DFT results

Within PBE, GaMo6As (Pm-3) (biaxial ε∥ = +2%, (001) plane) is found to have an energy relative to the unstrained cell of 15.74 meV/atom and a mean in-plane stress, positive in tension of 8.286 GPa.
Zn3O2S (Imm2) (pressurized to 6 GPa) was studied in PBE (remark: doubtful), where its hole mass (harmonic mean over directions) equals 0.342 m_e.
Within PBE, WTeSe6 (R-3) is found to have a formation energy of 0.01 eV per atom.
Within r²SCAN, ordered Ca0.5Sr0.5SnSe3 (P4/mmm) is found to have a formation energy of -0.75 eV per atom.
Within RPBE, Cu3Co (Pmm2) is found to have a computed band gap of 0.00 eV.
ordered GaTe0.5Se0.5 (P63mc) was studied in r²SCAN+D3(BJ), where its hole mass (harmonic mean over directions) equals 0.278 m_e, its shear modulus (Hill average) equals 19.27 GPa, its Young's modulus (Hill average) equals 47.42 GPa, its elastic constant C11 equals 91.02 GPa and its elastic constant C12 equals 22.38 GPa.
LiGaTe2 (lithium gallium ditelluride) (R3m) was studied in rev-vdW-DF2, where its formation energy equals -0.53 eV per atom.
Within PBE, InRhLi2 (F-43m) (in the Li2AgIn lattice) is found to have a computed band gap of 0.00 eV.